DFT results

DFT-HSE06 gives Br2 Cs2 F4 Ge1 (#139) a maximum zone-centre vibrational frequency of the computational cell of 585.1 1/cm.